Sb2OTe2, ultrathin sheet, both in-plane lattice constants changed by +0.75% / PET-MAD-S 1.6+D3(BJ) (machine-learned potential) / elastic strain energy 0.733 meV per atom / mean normal membrane stress (tension positive) 0.321 N/m
layered perovskite Li2La2Ti3O10 / r2SCAN+rVV10 / average electron effective mass 0.63 m0